crystal & system & theory & remark & classical capture barrier from the configuration-coordinate curves (hole capture at charge -2) [eV] & Marcus capture barrier (hole capture at charge -2) [eV] \\
\hline
monoclinic HfO2 & substitutional Re impurity at the Hf site (Re_Hf), spin-polarized, total moment 2 μB at charge state -1 and 3 μB at charge state -2 & r2SCAN & a lower electronic state was found; one charge is never the lowest (negative U); the spin is unsure; one vibration describes it poorly; the host also self-traps holes; from an extrapolated curve; such barriers missed their lab check, and real ones can be far lower & 1.83 & 0.41 \\